orthorhombic BaTi₄O₉ in Pmmn, missing oxygen atom, 4e site (0.25, 0.6, 0.94) | DD-RSH-CAM (remark: further charges may be stable) | ZPL (h⁺ capture at q = +1): 3.90 eV | Franck-Condon shift d_FC for capture of a hole by a center of charge +1: 1.45 eV | average phonon energy for hole capture in charge state +1: 82 meV | lower-bound Huang-Rhys factor for capture of a hole by the defect with charge +1: 17.6 | vertical emission energy for radiative hole capture by the +1 state: 2.46 eV | luminescence band width at 300 K for capture of a hole by the defect with charge +1: 0.85 eV
Ga2Si2O7 in P21/c, Sn on Ga's site | r2SCAN with HSE06 band edges | ZPL (h⁺ capture at q = 0): 4.43 eV | Franck-Condon shift d_FC for capture of a hole by a center of charge 0: 1.59 eV | average phonon energy for hole capture in charge state 0: 67 meV | lower-bound Huang-Rhys factor for capture of a hole by the defect with charge 0: 23.7 | classical hole capture barrier (q = 0): 1.26 eV | vertical emission energy for radiative hole capture by the 0 state: 2.83 eV
half-Heusler DyPtSb, substitutional oxygen on the antimony site | r2SCAN with HSE06 band edges | no-phonon line energy for electron trapping by the defect in charge state 0: 0.53 eV | relaxation energy for electron capture in charge state 0: 0.11 eV | peak photon energy emitted if electron capture by the 0 charge state is radiative: 0.42 eV | free-to-bound emission linewidth at 300 K (electron capture in charge state 0): 0.18 eV
Mg8B5N10I in Imma, Be on B's site, site 8h at 0 0.11 0.1 | r2SCAN with HSE06 band edges (remark: further charges may be stable) | no-phonon line energy for electron trapping by the defect in charge state 0: 2.45 eV | relaxation energy for electron capture in charge state 0: 0.57 eV | avg. phonon energy (e⁻ capture at q = 0): 69 meV | lower bound on the Huang–Rhys factor S for electron capture in charge state 0: 8.2 | classical barrier for nonradiative electron capture in the 0 charge state: 1.56 eV | peak photon energy emitted if electron capture by the 0 charge state is radiative: 1.88 eV
cubic Li₂MgSi in P-43m, substitutional iron on the magnesium site, 3c lattice site at (0, 0.5, 0.5) in reduced coordinates | r2SCAN with HSE06 band edges | no-phonon line energy for electron trapping by the defect in charge state +1: 0.31 eV | relaxation energy for electron capture in charge state +1: 0.12 eV | peak photon energy emitted if electron capture by the +1 charge state is radiative: 0.19 eV | free-to-bound emission linewidth at 300 K (electron capture in charge state +1): 0.19 eV
orthorhombic Mg₂OSe in Pmmn, interstitial selenium | r2SCAN with HSE06 band edges | ZPL (h⁺ capture at q = -2): 2.57 eV | Franck-Condon shift d_FC for capture of a hole by a center of charge -2: 1.37 eV | vertical emission energy for radiative hole capture by the -2 state: 1.19 eV | luminescence band width at 300 K for capture of a hole by the defect with charge -2: 0.65 eV
γ-Ca2SiO4 in Pnma, As on Si's site | r2SCAN with HSE06 band edges | ZPL (h⁺ capture at q = -1): 3.48 eV | Franck-Condon shift d_FC for capture of a hole by a center of charge -1: 1.95 eV | vertical emission energy for radiative hole capture by the -1 state: 1.53 eV | luminescence band width at 300 K for capture of a hole by the defect with charge -1: 0.80 eV
tetragonal GeS₂ in P4₂/nmc, substitutional antimony on the germanium site | r2SCAN+rVV10 with HSE06 band edges | no-phonon line energy for electron trapping by the defect in charge state +1: 1.14 eV | relaxation energy for electron capture in charge state +1: 0.59 eV | avg. phonon energy (e⁻ capture at q = +1): 39 meV | classical barrier for nonradiative electron capture in the +1 charge state: 0.13 eV | peak photon energy emitted if electron capture by the +1 charge state is radiative: 0.55 eV | free-to-bound emission linewidth at 300 K (electron capture in charge state +1): 0.45 eV
tetragonal CuZn₂AlS₄ in I-42m, substitutional lithium on the zinc site | r2SCAN with HSE06 band edges (remark: further charges may be stable) | no-phonon line energy for electron trapping by the defect in charge state 0: 2.53 eV | relaxation energy for electron capture in charge state 0: 0.19 eV | avg. phonon energy (e⁻ capture at q = 0): 36 meV | lower bound on the Huang–Rhys factor S for electron capture in charge state 0: 5.2 | classical barrier for nonradiative electron capture in the 0 charge state: 7.40 eV | peak photon energy emitted if electron capture by the 0 charge state is radiative: 2.35 eV
monoclinic ZnP₂S₆ in C2/c, substitutional chlorine on the sulfur site, 8f lattice site located at 0.11, 0.09, 0.59 | r2SCAN with HSE06 band edges | no-phonon line energy for electron trapping by the defect in charge state 0: 1.71 eV | relaxation energy for electron capture in charge state 0: 0.88 eV | avg. phonon energy (e⁻ capture at q = 0): 34 meV | lower bound on the Huang–Rhys factor S for electron capture in charge state 0: 25.8 | classical barrier for nonradiative electron capture in the 0 charge state: 0.20 eV | peak photon energy emitted if electron capture by the 0 charge state is radiative: 0.83 eV
orthorhombic ordered W₀.₅Mo₀.₅S₂ in Cmm2, sulfur antisite on the tungsten site | r2SCAN+rVV10 with HSE06 band edges | no-phonon line energy for electron trapping by the defect in charge state 0: 0.78 eV | relaxation energy for electron capture in charge state 0: 0.04 eV | peak photon energy emitted if electron capture by the 0 charge state is radiative: 0.75 eV | free-to-bound emission linewidth at 300 K (electron capture in charge state 0): 0.10 eV
gamma-Sn₃N₄, missing tin atom, 16d: 0.5, 0.5, 0.5 | r2SCAN with HSE06 band edges (remark: further charges may be stable) | no-phonon line energy for electron trapping by the defect in charge state +3: 1.01 eV | relaxation energy for electron capture in charge state +3: 0.54 eV | avg. phonon energy (e⁻ capture at q = +3): 42 meV | lower bound on the Huang–Rhys factor S for electron capture in charge state +3: 13.0 | classical barrier for nonradiative electron capture in the +3 charge state: 0.10 eV | peak photon energy emitted if electron capture by the +3 charge state is radiative: 0.47 eV
orthorhombic LaGaO₃ in Pnma, missing oxygen atom, 8d: 0.23, 0.54, 0.73 | r2SCAN with HSE06 band edges (remark: further charges may be stable) | ZPL (h⁺ capture at q = +1): 3.27 eV | Franck-Condon shift d_FC for capture of a hole by a center of charge +1: 1.02 eV | average phonon energy for hole capture in charge state +1: 49 meV | lower-bound Huang-Rhys factor for capture of a hole by the defect with charge +1: 20.8 | classical hole capture barrier (q = +1): 1.23 eV | vertical emission energy for radiative hole capture by the +1 state: 2.24 eV
2H-MoSe₂, missing selenium atom | DD-RSH-CAM | ZPL (h⁺ capture at q = -1): 0.76 eV | Franck-Condon shift d_FC for capture of a hole by a center of charge -1: 0.08 eV | vertical emission energy for radiative hole capture by the -1 state: 0.68 eV | luminescence band width at 300 K for capture of a hole by the defect with charge -1: 0.15 eV
Si2ON2 in Cmc21, Ru on Si's site | r2SCAN with HSE06 band edges | ZPL (h⁺ capture at q = -1): 3.75 eV | Franck-Condon shift d_FC for capture of a hole by a center of charge -1: 1.17 eV | average phonon energy for hole capture in charge state -1: 77 meV | lower-bound Huang-Rhys factor for capture of a hole by the defect with charge -1: 15.3 | classical hole capture barrier (q = -1): 1.42 eV | vertical emission energy for radiative hole capture by the -1 state: 2.58 eV
triclinic CdCON₂H₄Cl₂ in P-1, interstitial chlorine | r2SCAN+rVV10 with HSE06 band edges (remark: further charges may be stable) | no-phonon line energy for electron trapping by the defect in charge state 0: 3.55 eV | relaxation energy for electron capture in charge state 0: 2.17 eV | peak photon energy emitted if electron capture by the 0 charge state is radiative: 1.39 eV | free-to-bound emission linewidth at 300 K (electron capture in charge state 0): 0.95 eV